DFT results

Within r²SCAN+SOC, tetragonal ZrMoN in No. 129 is found to have a DOS within ~0.2 eV of E_F of 0.396 states/eV per atom.

MgPdAu6 in Fmmm was studied in DFT (PBEsol), where its DOS within ~0.2 eV of E_F equals 0.310 states/eV per atom, its Hill-averaged shear modulus G_H equals 36.34 GPa, its E_VRH equals 101.2 GPa, its ν_H equals 0.393, its aggregate compressional wave velocity V_P equals 3.547 km/s and its transverse elastic wave velocity in the polycrystal equals 1.489 km/s.

Within DFT (PBEsol), a (10-11) film of BaFe2H6 (thickness t ≈ 9 Å (ordered-cell indices), F substitution at the outermost H sites) is found to have a DOS within ~0.2 eV of E_F of 0.333 states/eV per atom, a spin polarization near the Fermi level of -57.91 % and a highest spin magnetic moment among all atomic sites of 2.574 μB.

Within DFT-LDA, hexagonal TiPdGe (11-20) in No. 186 (8.4 Å thick film) is found to have a DOS within ~0.2 eV of E_F of 0.786 states/eV per atom.

The (010) surface of η-AuSn4 in Ccce (11.7 Å film) was studied in r²SCAN+D3(BJ)+SOC (remark: doubtful), where its DOS within ~0.2 eV of E_F equals 0.441 states/eV per atom.

Within HSE06 hybrid DFT, tetragonal Ta3Ru4Al (110) in No. 123 (10.8 Å thick film) is found to have a DOS within ~0.2 eV of E_F of 0.338 states/eV per atom.

Within HSEsol, a (110) film of PtAuGa2 (film thickness ~9 Å, plane indexed on the ordered lattice) is found to have a DOS within ~0.2 eV of E_F of 0.244 states/eV per atom.

hexagonal TaNb2VN4 (11-20) in No. 187 (7.2 Å thick film) was studied in r2SCAN meta-GGA (remark: doubtful), where its DOS within ~0.2 eV of E_F equals 0.244 states/eV per atom, its spin polarization near the Fermi level equals 13.04 % and its highest spin magnetic moment among all atomic sites equals 1.336 μB.

Within HSE06 hybrid DFT, tetragonal HfTiGe (001) in No. 139 (14.7 Å thick film) is found to have a DOS within ~0.2 eV of E_F of 0.619 states/eV per atom.

Within r²SCAN+SOC, orthorhombic NbW6Mo5 (001) in No. 71 (13.4 Å thick film) (remark: doubtful) is found to have a DOS within ~0.2 eV of E_F of 0.601 states/eV per atom.

BaSr2Ca3 in P4/mmm was studied in r²SCAN+SOC, where its DOS within ~0.2 eV of E_F equals 1.449 states/eV per atom.

monoclinic NiAgZn4 in No. 12 was studied in r²SCAN+rVV10, where its DOS within ~0.2 eV of E_F equals 0.290 states/eV per atom.

A (010) film of Nb3Ru (approximately 9 Å thick, {110} in cubic notation, with molybdenum replacing the outermost niobium) was studied in DFT (PBEsol) (remark: doubtful), where its DOS within ~0.2 eV of E_F equals 1.045 states/eV per atom.

Within r2SCAN meta-GGA, cubic TiRuCoGe in No. 216 is found to have a DOS within ~0.2 eV of E_F of 0.356 states/eV per atom, a mean carrier speed at the Fermi energy of 3.448 10⁵ m/s, a spin polarization near the Fermi level of 98.34 % and a highest spin magnetic moment among all atomic sites of 1.104 μB.

Within vdW-DF3-opt1, rhombohedral BaIrGa2 (11-20) in No. 166 (8.6 Å thick film) is found to have a DOS within ~0.2 eV of E_F of 0.770 states/eV per atom.

Within LDA (VWN), cubic ScCu2Al (110) in No. 225 (6.5 Å thick film) is found to have a DOS within ~0.2 eV of E_F of 0.612 states/eV per atom.

tetragonal ordered Ba1.5Ca0.5Mg in No. 123 was studied in r2SCAN meta-GGA, where its DOS within ~0.2 eV of E_F equals 1.062 states/eV per atom.

monoclinic WMo2Al8 (100) in No. 12 (9.0 Å thick film) was studied in BLYP, where its DOS within ~0.2 eV of E_F equals 0.578 states/eV per atom.

tetragonal TmZnSn2 in No. 129 was studied in r2SCAN meta-GGA, where its DOS within ~0.2 eV of E_F equals 1.055 states/eV per atom, its spin polarization near the Fermi level equals -57.48 % and its highest spin magnetic moment among all atomic sites equals 1.483 μB.

The (10-10) surface of PdNiSn2 in P-3m1 (3.5 Å film) was studied in r2SCAN meta-GGA, where its DOS within ~0.2 eV of E_F equals 0.677 states/eV per atom.

tetragonal NbNi4Al5 (101) in No. 123 (8.4 Å thick film) was studied in r²SCAN+rVV10, where its DOS within ~0.2 eV of E_F equals 0.560 states/eV per atom.

monoclinic ReOF2 in No. 12 was studied in HISS (remark: doubtful: the k-mesh, or the interpolation on it, may be too coarse), where its DOS within ~0.2 eV of E_F equals 0.135 states/eV per atom.

Within LDA (VWN), trigonal AuAg (0001) in No. 164 (9.5 Å thick film) is found to have a DOS within ~0.2 eV of E_F of 0.286 states/eV per atom.

Within SG4, the (11-20) surface of Mg4Pt2InAl in P-6m2 (11.2 Å film) is found to have a DOS within ~0.2 eV of E_F of 0.518 states/eV per atom.